revTPSS predicts that VFeSb (F-43m, cubic) has a computed VBM–CBM gap of 0.5 eV.

GGA-PBEsol predicts that a (100) film of InBi (about 12 Å thick, with As for the outermost Bi) has a work function of 4.3 eV.

LAK gives O substituting for N in TaN (P63/mmc) (1 in 18) an electronic density of states near the Fermi level (within about 0.4 eV) of 0.066 states/eV per atom.

GGA-PBEsol gives the (100) face of D022 VPd3 (t_film = 3.8 Å) an electronic density of states near the Fermi level (within about 0.2 eV) of 1.177 states/eV per atom, a spin polarisation of the electronic states near the Fermi level of 27.41 % and a largest local magnetic moment (spin contribution) of 1.120 Bohr magnetons.